Calculated properties

formula & system & functional & remark & core-level C 1s binding-energy shift (relative to C bonded to 2 H and 2 C in gaseous Ru(EtCp)(dmpd)) [eV] \\
\hline
(101) surface of α-cristobalite SiO$_2$ with a single-silanol density of 4.9 nm⁻² & C atom (in C7H9O3Ru; bonded to 2 H and 2 C) of the adsorbed product of the step O-Ru(EtCp)* + O3 → O-Ru(EtCpO3)* (earlier: Ru(EtCp)(dmpd) binds at O-H and loses dmpd as Hdmpd; dmpd = 2,4-dimethylpentadienyl), coverage 0.61 per nm² & HSE06 ΔSCF on r2SCAN+rVV10 geometries & not checked against measurements; the product may have lower forms & -0.09 \\